- SrLi<sub>2</sub>GeTe<sub>4</sub> (I-42m): HSE06+D3 computed band gap 0.6 eV
- W<sub>3</sub>TiSi<sub>8</sub> (P4/mmm): hybrid DFT (HSE06) computed band gap 0.0 eV
- caesium hexafluorotantalate (CsTaF<sub>6</sub>) (R-3): hybrid DFT (HSE06) computed band gap 8.6 eV
- YCa<sub>2</sub>C<sub>6</sub> (I4/mmm): DFT (r2SCAN) computed band gap 0.0 eV
- Cr<sub>2</sub>Co<sub>4</sub>O<sub>9</sub> (P321): DFT (r2SCAN) computed band gap 1.3 eV
- NF<sub>3</sub>·HF (Cm): hybrid DFT (HSE06) computed band gap 8.2 eV
- TcLaNa<sub>2</sub>O<sub>6</sub> (P2<sub>1</sub>): hybrid DFT (HSE06) computed band gap 2.6 eV
- triclinic SbNOF₆ (P1̄): hybrid DFT (HSE06) computed band gap 5.3 eV
- SnSrSe<sub>2</sub> (R-3m): hybrid DFT (HSE06) computed band gap 1.6 eV
- Zn16Zr15TiN32 (Pm): TASK computed band gap 3.3 eV
- Cu3GeTaNb2O11 (C2/c): DFT (r2SCAN) computed band gap 1.4 eV
- Ta<sub>2</sub>Li<sub>2</sub>TeSe<sub>3</sub> (P3m1): hybrid DFT (HSE06) computed band gap 1.0 eV